{"formula": "CdZn2Te3", "sg": "Cmc21, orthorhombic", "case": "(100) face, 6.6 Å thick film", "xc": "HISS", "calculated direct band gap [eV]": 3.333}
{"formula": "Zn5MgS2Se4", "sg": "Cm, monoclinic", "case": "V_Zn (q = 0) (site 1 of 5), cell size N_atoms = 24", "xc": "PBE0", "remark": "doubtful: the moment doesn't fit the electron count, so bands are partly filled on this k-mesh", "calculated maximum bandgap in the neighbourhood of the Fermi energy [eV]": 2.163, "calculated electronic gap between occupied and empty levels [eV]": 0.000, "total magnetic moment per cell [μ_B]": 1, "highest spin moment of any atom [μ_B]": 0.247}
{"formula": "HfSc3C2S2", "sg": "P3m1, trigonal", "case": "Hf_S (q = 0) (next to 3 Hf and 3 Sc), cell size N_atoms = 32", "xc": "r²SCAN+SOC", "DOS within ~0.4 eV of E_F [states/eV per atom]": 0.281}
{"formula": "BaSrRu2O6", "sg": "I-42m", "case": "Sb substituting for Ru, 1 in 6", "xc": "MACE-MPA-0 (machine-learned potential)", "ΔE_sub [eV]": -1.41}
{"formula": "AlAg3La", "sg": "I4mm, tetragonal", "case": "Sn_Al, 1 in every 5 substituted", "xc": "BEEF-vdW", "remark": "doubtful: it includes the strain energy of another functional's geometry", "ΔE_sub [eV]": -0.17}
{"formula": "ordered Sn0.8Ge0.2Te", "sg": "C2/m, monoclinic", "case": "Li_i (q = 0), relative to the pure elements, supercell of 30 atoms", "xc": "rev-vdW-DF2", "remark": "doubtful: it includes the strain energy of another functional's geometry", "defect formation energy [eV]": -0.08}
{"formula": "In5Pt", "sg": "P21/m, monoclinic", "case": "(100) face, 12.5 Å thick film", "xc": "DFT-HSE06", "calculated band-gap energy [eV]": 0.00}
{"formula": "Ga6IrCa", "sg": "P4/mmm, tetragonal", "xc": "SCAN+rVV10", "remark": "doubtful: it includes the strain energy of another functional's geometry", "ΔH_f [eV atom⁻¹]": -0.48}
{"formula": "ordered AlP0.4As0.6", "sg": "Imm2, orthorhombic", "xc": "r²SCAN+D3(BJ)", "remark": "doubtful", "effective mass of electrons [m₀]": 0.32}
{"formula": "SrSbAsO6", "sg": "P312, trigonal", "xc": "DFT-PBEsol", "c33 [GPa]": 121.8, "c44 [GPa]": 42.85, "Poisson's ratio (Hill)": 0.288, "longitudinal sound velocity v_l (polycrystalline) [km/s]": 5.842, "v_t (polycrystal) [km/s]": 3.188, "Debye temperature Θ_D from the average sound velocity [K]": 444.6}
{"formula": "SnPdU", "sg": "P63/mmc, hexagonal", "case": "V_U (q = 0), cell size N_atoms = 36", "xc": "DFT-r2SCAN", "DOS within ~0.4 eV of E_F [states/eV per atom]": 0.765, "spin polarization near the Fermi level [%]": 56.79, "total magnetic moment per cell [μ_B]": 32.19, "highest spin moment of any atom [μ_B]": 2.567}
{"formula": "MoWSSe3", "sg": "Pmm2, orthorhombic", "case": "S_Se (q = 0) (site 2 of 3), cell size N_atoms = 48", "xc": "HISS", "calculated maximum bandgap in the neighbourhood of the Fermi energy [eV]": 1.585, "calculated electronic gap between occupied and empty levels [eV]": 1.585}
{"formula": "RuTi3", "sg": "Immm, orthorhombic", "case": "(010) face, 4.4 Å thick film", "xc": "DFT-r2SCAN", "DOS within ~0.2 eV of E_F [states/eV per atom]": 1.546}
{"formula": "GaAlYLa", "sg": "I-4m2, tetragonal", "xc": "DFT-PBEsol", "volume per atom [A^3/atom]": 24.2}
{"formula": "ZnNiIrSr", "sg": "R3m, rhombohedral", "xc": "LDA (VWN)", "DOS within ~0.4 eV of E_F [states/eV per atom]": 0.688}
{"formula": "InLaO", "sg": "P4/nmm, tetragonal", "xc": "SevenNet-0 (machine-learned potential)", "ΔH_f [eV atom⁻¹]": -2.17}
{"formula": "Ni4Co3Fe3", "sg": "P3m1, trigonal", "case": "Cu_Ni (next to 3 Fe and 9 Ni), Cu doping level: 6.25%", "xc": "DFT-r2SCAN", "DOS within ~0.4 eV of E_F [states/eV per atom]": 0.797, "spin polarization near the Fermi level [%]": -67.05}
{"formula": "Hg2Cd3S2Te3", "sg": "R3m, rhombohedral", "case": "(11-20) face, 6.6 Å thick film", "xc": "HISS", "IP [eV]": 6.01}
{"formula": "α-KTe", "case": "Sr_K (site 1 of 2), 1 in every 18 substituted", "xc": "r²SCAN+rVV10", "remark": "doubtful: it includes the strain energy of another functional's geometry", "ΔE_sub [eV]": -1.74}
{"formula": "Al9Mn3Si", "sg": "P63/mmc, hexagonal", "case": "Ag_Mn, 1 in every 6 substituted", "xc": "MS0", "remark": "doubtful: the moment doesn't fit the electron count, so bands are partly filled on this k-mesh", "total magnetic moment per cell [μ_B]": 8.22, "highest spin moment of any atom [μ_B]": 1.939}
{"formula": "Cu2MgCaP2", "sg": "P-3m1, trigonal", "case": "P_i (q = 0), relative to the pure elements, supercell of 24 atoms", "xc": "DFT-HSE06", "remark": "doubtful: it includes the strain energy of another functional's geometry", "defect formation energy [eV]": 2.35}
{"formula": "Pd3MnCa2As4", "sg": "P-4m2, tetragonal", "case": "Pd_As (q = 0) (site 2 of 3), cell size N_atoms = 30", "xc": "BEEF-vdW", "DOS within ~0.4 eV of E_F [states/eV per atom]": 0.461, "spin polarization near the Fermi level [%]": 10.34, "total magnetic moment per cell [μ_B]": 11.07, "highest spin moment of any atom [μ_B]": 3.683}
{"formula": "La6GeBi2Te3", "sg": "C2/m, monoclinic", "case": "Ge_Te (q = 0) (site 2 of 2), cell size N_atoms = 36", "xc": "DFT-HSE06", "DOS within ~0.4 eV of E_F [states/eV per atom]": 0.267}
{"formula": "Be2SeTe", "sg": "I-42d", "case": "(110) surface, 11.4 Å film", "xc": "HSE03", "IP [eV]": 6.01}
{"formula": "Y2SrO4", "sg": "Fd-3m, cubic", "case": "Ca_Y, 1 in every 8 substituted", "xc": "SevenNet-l3i5 (machine-learned potential)", "ΔE_sub [eV]": 3.44}
{"formula": "VNb2HfC4", "sg": "I4/mmm, tetragonal", "case": "(100) face, 11.1 Å thick film", "xc": "optPBE-vdW", "vacuum work function [eV]": 3.91}
{"formula": "ZnBa2NAs", "sg": "P21/m, monoclinic", "case": "(010) face, 6.2 Å thick film", "xc": "DFT-PBEsol", "IP [eV]": 3.09}
{"formula": "IrMoZrHf", "sg": "F-43m, cubic", "case": "(110) face, 4.6 Å thick film", "xc": "DFT (LDA)", "calculated band-gap energy [eV]": 0.00}
{"formula": "Al6Rh6SiGe2", "sg": "R-3, rhombohedral", "xc": "HISS", "calculated band-gap energy [eV]": 0.00}
{"formula": "K2ZrTaO6", "sg": "Fm-3m", "case": "neutral Zr vacancy, 40-atom cell", "xc": "HSE12", "DOS within ~0.4 eV of E_F [states/eV per atom]": 0.450}
{"formula": "Ti2Zr2Se5Te3", "sg": "P1, triclinic", "case": "As_Te (site 2 of 3), 1 in every 9 substituted", "xc": "PET-OMAD-S (machine-learned potential)", "remark": "doubtful: it includes the strain energy of another functional's geometry", "ΔE_sub [eV]": 0.91}
{"formula": "Al5Ag2Ni", "sg": "R3m, rhombohedral", "xc": "EAM (force field)", "c44 [GPa]": 28.89, "Poisson's ratio (Hill)": 0.353, "longitudinal sound velocity v_l (polycrystalline) [km/s]": 5.197, "v_t (polycrystal) [km/s]": 2.475, "Debye temperature Θ_D from the average sound velocity [K]": 328.4}